Calculated properties

Task: estimate the r2SCAN ΔSCF on r2SCAN+rVV10 geometries result for a surface Hf atom (bonded to 3 O and 3 F, and to O of the adsorbate; 2.7 Å below the adsorbate-free surface's top heavy atom) beside intact adsorbed MeOH on am-HfO$_2$ with a surface F concentration of 6.7 at./nm² (0.84 nm⁻² coverage) (remark: its lab check passed, but had no case like this; one small patch, and a learned potential made the glass; the surface is metastable, as it has a lower form; its calibration, in a metal, may not carry over; a bond of the surface opens; less sure for a transition metal in a compound).
Answer: Hf 4f7/2 core ionization energy (relative to the vacuum level of the surface with no adsorbate, calibrated using one experimental peak) 22.57 eV

Task: estimate the r²SCAN result for tantalum trialuminide (TaAl$_3$) (space group I4/mmm, No. 139) (D0_22, uniaxial-strain loading perpendicular to (100), no lateral relaxation) (remark: not checked against measurements; in r2SCAN an instability sets in before the peak).
Answer: theoretical strength in uniaxial strain, taken at the first true-stress peak 32.2 GPa, engineering tensile strain at peak stress 24 % and ideal strength divided by the uniaxial-strain modulus 0.119

Task: estimate the HSE result for a Si vacancy close to the SiO$_2$/strained Si$_{0.75}$Ge$_{0.25}$(110) interface (in-plane lattice constant of Si) (0.8 angstroms inside the Si$_{0.75}$Ge$_{0.25}$ from interface 2, at a site with 1 O and 3 Si bonds) (remark: one site in one model; one charge is only metastable; includes a wider rearrangement of the stack; its rebonding leaves an atom further out short of a bond; not converged with the cell's size; this method missed its lab check).
Answer: defect transition level above the valence band of Si$_{0.75}$Ge$_{0.25}$ for charge +2 → +1, without lattice relaxation after the transition -0.19 eV, relaxation energy after the vertical transition from charge +2 to +1 0.22 eV and configuration-coordinate difference ΔQ between the +2 and +1 charge states 2.4 amu^½ Å

Task: estimate the HSE06 at r2SCAN's lattice result for $\mathrm{H_{i}}$-$\mathrm{H_{i}}$ in rhombohedral perovskite LAO (charge 0, Ci symmetry, local vibrational mode: the 3rd highest of 5, mainly a rattling of the whole H2 molecule).
Answer: wave number within the harmonic approximation 1391 cm^-1

Q: What does r2SCAN+rVV10 on rev-vdW-DF2 geometries give for an ordered monolayer of the sulfonic acid C10H5F17O3S (R-SO3H → RSO3* + ½ H2, R = 1H,1H,2H,2H-perfluorodecyl) on bare Cu(100) surface (1-molecule cell, 2.63 molecules/nm²) (remark: not checked against measurements)?
A: The SAM formation energy per molecule vs the unfunctionalized surface and gas-phase precursor (negative if exothermic) is -2.56 eV and the Φ$_{bare}$ is 4.66 eV.

Q: What does GGA-PBEsol give for diffusion of F through the fcc Rh lattice (remark: the same calculation in r2SCAN missed its lab check)?
A: The migration energy of the substitutional fluorine–rhodium vacancy complex is 2.00 eV and the ΔE$_m$, F interstitial is 0.84 eV.

Task: estimate the LAK on r2SCAN geometries result for an O atom (bonded to 1 In, 1 Ga and 1 Zn; to 2 In and 2 Zn without the defect; 2.87 Å from the defect) at interstitial H (charge -1; as a hydroxyl; nearest metals Zn at 2.6 Å, Zn at 2.7 Å, In at 2.7 Å, Ga at 3.0 Å and Zn at 3.2 Å) in amorphous In-Ga-Zn oxide (In:Ga:Zn = 2:1:2) (remark: such values missed their lab check; a learned potential made the glass; it may ionize in a larger cell; metals trap two of the electrons, and in HSE06 such forms are almost never as stable as charge +1; includes a lasting rearrangement of the glass).
Answer: oxygen-17 quadrupolar coupling C_Q 4.12 MHz

Task: estimate the r2SCAN+rVV10 result for tetragonal (P42/nmc) ZrO2 with Ca on 6.25% of the cation sites and compensating vacancies on 3.12% of the O sites (clamped to the polar phase's (001) plane at 0% biaxial strain, in its own lowest orientation, one quasi-random Zr30Ca2O62 cell) (remark: not checked against measurements; the tetragonal cell is distorted, and is tetragonal only on average).
Answer: shortest pseudocubic lattice parameter 5.091 Å, intermediate pseudocubic lattice constant 5.137 Å and longest pseudocubic lattice constant 5.221 Å

Q: What does r²SCAN give for Fe substituting for Al at the Al core of a 90° Shockley partial in aluminum arsenide (AlAs) (space group F$\bar{4}$3m, No. 216) (Burgers vector 1/6⟨112⟩, line along ⟨110⟩, glide plane (111), core structure: glide set, with the double-period reconstruction, one defect per 16.1 Å of line)?
A: The Fe nearest-neighbour distance at the dislocation core (q = +1) is 2.37 Å, the Löwdin charge on Fe at the dislocation core in charge state +1 is 0.98 e, the Hirshfeld moment on the Fe atom at the dislocation core (q = +1) is 3.38 μ_B, the distance r from the core center, most stable site, charge state +1 is 0.7 Å and the excess Voronoi cell volume in the defect-free core at its preferred segregation site (charge state +1) is 2.3 %.

Q: What does GGA-PBEsol give for the band of the antisymmetric C-H stretch of CH3 bonded to Si (the higher in wavenumber of 2 such; 2 modes per cell) at the reacting site after the step O-H* + O-SiMe2(NMe2)* → (O)2SiMe2* + HNMe2 (earlier: SiMe2(NMe2)2 binds at O-H and loses NMe2 as HNMe2) on hydroxylated α-Al$_2$O$_3$(0001) (15.3 bridging OH/nm²) (simulation cell of 1.4 nm²) (remark: not checked against measurements; the product may have lower forms)?
A: The IR intensity per cell with the field normal to the surface is 2.7 km/mol.

Q: What does rev-vdW-DF2//r2SCAN+rVV10 give for the reaction HBr(g) → Br(surface) + 1/2 H2(g) on Br/Mo(100) with 7.6 Br atoms nm⁻² adsorbed on the originally clean surface (cell area 0.79 nm²) (remark: r2SCAN+rVV10 missed its lab check; r2SCAN+rVV10's magnetism here may be an artefact)?
A: The integral reaction energy at this coverage, averaged from zero coverage is -2.33 eV.

Task: estimate the binary-encounter-Bethe (BEB) theory on G0W0 levels//ωB97X-D3(BJ) result for gaseous SiCl2(OMe) (name: dichloro(methoxo)silicon) (remark: not checked against measurements).
Answer: Maxwellian electron-impact ionization rate coefficient at T$_e$ = 2 eV 2.9e-16 m³/s, Maxwellian electron-impact ionization rate coefficient at T$_e$ = 3 eV 2.6e-15 m³/s, Maxwellian electron-impact ionization rate coefficient at T$_e$ = 5 eV 1.8e-14 m³/s and Maxwellian electron-impact ionization rate coefficient at T$_e$ = 10 eV 9.6e-14 m³/s